CsOs2O6 in Fd-3m; optB86b-vdW; spin magnetic moment of Os 0.00 μ_B
hexagonal Laves phase ScOs2; RPBE; spin magnetic moment of Os 0.00 μ_B